Calculated properties

With HSE06 hybrid DFT, we obtain for AlBe$_{2}$GaN$_{6}$Si$_{2}$ (P1, No. 1) a calculated bandgap energy of 6.1 eV.
Calculations on Fe$_{10}$PbSn (C2/m, No. 12) with WC yield a magnetic moment per atom of 1.9 μB per atom.
Calculations on AsSe$_{4}$Ti (P2/m, No. 10) with HSE06+D3(BJ) yield a calculated bandgap energy of 0.0 eV.
With r²SCAN+rVV10, we obtain for InNSc$_{2}$Y (P4/mmm, No. 123) a mean density of states in a window of roughly ±0.2 eV centred on E$_{F}$ of 0.473 states/eV per atom.